Calculated properties

Formula  Space group  Functional  Remark  E_form [eV atom⁻¹]
intermetallic Au3Zn2  No. 71  rev-vdW-DF2  doubtful: it includes the strain energy of another functional's geometry  -0.2
intermetallic Ti2Ni3Al  No. 123  AM05  -  -0.5